{"compound": "magnesium vanadium oxide (Mg₃V₂O₈)", "space_group": "No. 212", "system": "ion: Li, by: interstitial, directions: 1", "method": "a learned potential (on structures that it relaxed and DFT didn't)", "MLFF-predicted migration energy E_m of Li_i along the easiest route [eV]": 2.02}
{"compound": "intermetallic Ca₂Sc₈Pt₉", "space_group": "No. 166", "method": "DFT-r2SCAN", "D_calc [g cm⁻³]": 10.02, "E_hull (compound itself excluded from the hull) [meV atom⁻¹]": 13, "cohesive energy per atom [eV atom⁻¹]": 5.83, "N(E_F) [per eV per atom]": 0.49}
{"compound": "intermetallic HfPt₅In₂", "space_group": "No. 139", "method": "DFT-r2SCAN", "D_calc [g cm⁻³]": 17.12, "E_hull (compound itself excluded from the hull) [meV atom⁻¹]": 98, "cohesive energy per atom [eV atom⁻¹]": 5.73, "N(E_F) [per eV per atom]": 0.15}
{"compound": "rubidium manganese tungsten oxide (Rb₈MnW₃O₁₆)", "space_group": "No. 6", "method": "r2SCAN+U", "remark": "the magnetic order is undecided", "largest local moment [μB]": 0.82, "net magnetization [T]": 0.02, "energy gain of the FM state over the most stable alternative spin configuration [meV per magnetic atom]": 0.0}
{"compound": "CsAlTe2", "space_group": "I-42d", "method": "r2SCAN+rVV10", "shear modulus of elasticity [GPa]": 11, "E-modulus [GPa]": 28}
{"compound": "KSiB5", "space_group": "P4mm", "method": "r2SCAN+rVV10", "net spin moment [μ_B/atom]": 0.0}
{"compound": "beryllium indium oxide (BeIn₂O₄)", "space_group": "No. 62", "method": "DFT-r2SCAN", "volume [A^3/atom]": 12}
{"compound": "WTa₂SiTe₆", "space_group": "No. 62", "method": "r2SCAN+rVV10", "D_calc [g cm⁻³]": 8.65, "E_hull (compound itself excluded from the hull) [meV atom⁻¹]": 14, "cohesive energy per atom [eV atom⁻¹]": 4.83}
{"compound": "intermetallic Tc₃Ni", "space_group": "No. 194", "system": "copper dissolved at low concentration", "method": "DFT-r2SCAN", "dissolution energy of copper [eV]": 0.19, "heat of solution of copper at its solubility limit [eV]": 0.19, "ΔV per Cu atom [Å3]": 1.0, "change in heat of solution ΔH_sol on going from the elemental reference to saturation [eV]": 0.00}
{"compound": "Mg₄PI₅", "space_group": "No. 11", "method": "DFT-r2SCAN", "volume [A^3/atom]": 32}
{"compound": "zirconium aluminum silicide (Zr₃Al₂Si)", "space_group": "No. 62", "method": "DFT-r2SCAN", "ΔH_f [eV atom⁻¹]": -0.7}
{"compound": "Ac3Cu4Si4", "space_group": "Pmmn", "system": "(001) surface", "method": "DFT-r2SCAN", "work function φ [eV]": 2.3}
{"compound": "ZrOSe", "space_group": "P4/nmm", "method": "DFT-r2SCAN", "net spin moment [μ_B/atom]": 0.0}
{"compound": "AgCd4Sc(BF4)4F12", "space_group": "P-1", "method": "HSEsol", "ΔH_f [eV atom⁻¹]": -2.5}
{"compound": "intermetallic RaBe₁₃", "space_group": "No. 226", "system": "face: (1 0 0)", "method": "DFT-r2SCAN", "area fraction of {100} facets in the Wulff shape [%]": 79}
{"compound": "bismuth scandium oxide (BiScO₃)", "space_group": "No. 87", "method": "DFT-r2SCAN", "ΔH_f [eV atom⁻¹]": -2.5}
{"compound": "CdMgSr₃Sb₂Te₂", "space_group": "No. 160", "method": "r2SCAN+rVV10", "bulk modulus B [GPa]": 40}
{"compound": "intermetallic KPtGa₆ (100)", "space_group": "No. 129", "method": "DFT-r2SCAN", "surface formation energy [J/m2]": 0.7}
{"compound": "magnesium manganese germanide (MgMn₆Ge₆)", "space_group": "No. 65", "method": "DFT-r2SCAN", "shear modulus of elasticity [GPa]": 58, "E-modulus [GPa]": 138}
{"compound": "Y3MgONSe3", "space_group": "P21/m", "system": "(112) surface", "method": "r2SCAN+rVV10", "ionization potential [eV]": 4.5}
{"compound": "intermetallic Ru₂MnIn", "space_group": "No. 225", "method": "DFT-r2SCAN", "ΔH_f [eV atom⁻¹]": 0.0}
{"compound": "GaTeBr", "space_group": "No. 58", "method": "r2SCAN+rVV10", "net spin moment [μ_B/atom]": 0.0}
{"compound": "LaFeGe2", "space_group": "P-1", "method": "DFT-r2SCAN", "D_calc [g cm⁻³]": 6.97, "E_hull (compound itself excluded from the hull) [meV atom⁻¹]": 45, "cohesive energy per atom [eV atom⁻¹]": 4.64, "N(E_F) [per eV per atom]": 0.41}
{"compound": "Ca3Gd9Al13Si7O44N4", "space_group": "C2", "method": "DFT-HSE06", "calculated smallest direct gap [eV]": 4.17}
{"compound": "cesium silver telluride (CsAg₅Te₃)", "space_group": "No. 136", "method": "DFT-HSE06", "ΔH_f [eV atom⁻¹]": -0.4}
{"compound": "GaTiO3F", "space_group": "P4/m", "method": "DFT-r2SCAN", "volume [A^3/atom]": 13}
{"compound": "intermetallic Tm₃TaPt₁₂", "space_group": "No. 123", "method": "DFT-r2SCAN", "volume [A^3/atom]": 16}
{"compound": "15R-SiC", "method": "DFT-r2SCAN", "calculated energy gap [eV]": 2.3, "experiment": "band gap 3.0 eV (15R, indirect)"}
{"compound": "intermetallic VMn₃Co₄", "space_group": "No. 229", "method": "DFT-r2SCAN", "net spin moment [μ_B/atom]": 1.7}
{"compound": "calcium aluminum germanide (Ca₃AlGe₂)", "space_group": "No. 62", "system": "(102) face", "method": "DFT-r2SCAN", "surface formation energy [J/m2]": 0.8}
{"compound": "InGaTeSe", "space_group": "P-6m2", "method": "DFT-HSE06", "volume [A^3/atom]": 33}
{"compound": "intermetallic Cu₂Ga₃", "space_group": "No. 123", "method": "r2SCAN+rVV10", "net spin moment [μ_B/atom]": 0.0}